ordered MgSn$_{0.5}$Si$_{0.5}$N$_2$ (I$\bar{4}$), under biaxial strain of +4.5% in the (001) plane
functional: PET-OMat-S+D3(BJ) (machine-learned potential)
mean atomic volume: 12.4 A^3/atom

ZrSeTe (R3m)
functional: GGA-PBEsol
calculated electronic band gap: 0.00 eV

Cd3In (Pm-3m)
functional: MACE-MPA-0 (machine-learned potential)
remark: without LO-TO splitting
ω$_{max}$(Γ): 110 1/cm

Al8 B1 C5 (R$\bar{3}$m), +1.6% [0001] uniaxial strain, lateral dimensions fixed
functional: vdW-DF-C09
remark: doubtful
mean density of states in a window of roughly ±0.4 eV centred on E$_F$: 0.152 states/eV per atom

Cd3 Mg1 O7 Zn3 (Cm), -0.8% [001] uniaxial strain
functional: MACE-MPA-0 (machine-learned potential)
mean atomic volume: 14.1 A^3/atom

RuCo3Si8 (R-3m), at 2.5 GPa
functional: GGA-PBE
mean atomic volume: 13.2 A^3/atom

B2 Pb1 Sc2 Se7 (R32)
functional: GGA-PBE
remark: doubtful
m$_h$* (harmonic average over directions): 1.295 m_0

C1 Ge2 Pb3 (P3m1)
functional: PET-OMat-S (machine-learned potential)
single-crystal elastic constant C44: 18.05 GPa